First-principles data

Within r²SCAN, a (10-10)-oriented Cu11Al surface (#189) (11.4 Å film) is found to have a surface energy per unit area of 1.8 J/m^2.

Within MEAM (force field), a (001)-oriented Pd2Ni surface (#12) (11.6 Å film) is found to have a surface energy per unit area of 1.5 J/m^2.